DFT results

AgPdO2 (Pmmm); LDA; volume 13.0 Å³/atom
trigonal Al2In4P3Sb3 (P3m1), uniaxially strained by +1.6% along [11-20], zero transverse strain; r²SCAN (remark: without LO-TO splitting); top optical phonon 420 cm-1
Al5AsSb4 (R3m); PET-MAD-S 1.6 (machine-learned potential); volume 28.2 Å³/atom
YTiN2 (R-3m), on the lattice of YHfN2; PBEsol+DMFT; largest lasting moment of a d shell in the paramagnet 0.131 μB; largest instantaneous moment of a d shell 1.377 μB; mass enhancement of the quasiparticles 1.193
blue gold (AuIn2); SOGGA11 (remark: without LO-TO splitting); top optical phonon 122 cm-1
cubic CuMgPd2 (Fm-3m); MS0; energy of formation -0.50 eV/atom
rhombohedral CdMgSTe (R3m), (0001) biaxial strain, ε = +1%; GLLB-SC; computed band gap 2.17 eV
trigonal PtS4Se4Zr3 (P3m1); rVV10 (remark: doubtful: the cell and its end members may not have kept one structure); energy of mixing from PtSSe and ZrSSe in the P3m1 structure 69.94 meV/atom
trigonal BIn3N3P (P3m1), (11-20) biaxial strain, ε = +2%; AM05; volume 15.1 Å³/atom
orthorhombic AsPSiZn (I212121); HSE06; lattice constant a 5.491 Å; lattice constant b 5.536 Å; lattice constant c 10.70 Å; density 4.070 g/cm³; mean distance to the nearest neighbour 2.321 Å; mean distance from As to its 4 nearest neighbours 2.399 Å
In2LuAlS6 (R3), on the lattice of Y2LuAlS6; r²SCAN; lowest optical phonon at the zone centre (negative if imaginary) 69.38 cm⁻¹; mean electronic relative permittivity 7.141; long-wavelength refractive index (mean over directions) 2.672
Y6Pd2Li3Ag (I4mm); PBEsol; bulk modulus 52 GPa
tetragonal Hg4SSeTe2 (I-42m); r²SCAN; lowest optical phonon at the zone centre (negative if imaginary) 12.79 cm⁻¹
cubic H6NaOsY (F-43m), P = 8 GPa; PBEsol; lowest optical phonon at the zone centre (negative if imaginary) 187.1 cm⁻¹
BaCuAs (P-6m2), on the lattice of BaCuP; vdW-DF2 (remark: without LO-TO splitting); top optical phonon 178 cm-1
rhombohedral As2Cu3KRb2 (R-3m); PBEsol; elastic Debye temperature 159.3 K
tetragonal LiSi2Y2 (P4/mbm), fixed Y2IrSi2 cell; r2SCAN+rVV10; computed band gap 0.00 eV
tetragonal LiTe2Y (I41/amd); MACE-MPA-0+D3(BJ) (machine-learned potential); lowest optical phonon at the zone centre (negative if imaginary) 39.94 cm⁻¹
tetragonal SiW2 (I4/mcm); rMS-RPBEl; volume 14.4 Å³/atom
L12 AgCu3 (Pm-3m); LAK (remark: doubtful); density of states within about 0.2 eV of the Fermi level 0.335 states/eV per atom; mean Fermi velocity 9.592 10⁵ m/s
hexagonal AlAuTi (P-6m2); PBEsol (remark: without LO-TO splitting); top optical phonon 344 cm-1
trigonal AgPt2 (P-3m1); HSE12; density of states within about 0.2 eV of the Fermi level 0.570 states/eV per atom; mean Fermi velocity 7.463 10⁵ m/s
rhombohedral Cl6MgSn (R-3); HSE06; lowest optical phonon at the zone centre (negative if imaginary) 92.67 cm⁻¹
rhombohedral I6K3Y (R-3); PBEsol; computed band gap 3.42 eV